compound	space group	system	functional	volume [Å³/atom]
cesium magnesium cadmium phosphide (Cs<sub>2</sub>MgCdP<sub>2</sub>)	P-4m2	-	HSE06	30
ordered Si<sub>0.5</sub>Sn<sub>0.25</sub>Ge<sub>0.25</sub>	Cc	-	MS-PBEl	24
intermetallic TiAuIn<sub>2</sub>	P4/mmm	ε_[001] = -3.6%, uniaxial	HSE12s+SOC	19
intermetallic VMnAl<sub>2</sub>	Imm2	-	LDA	12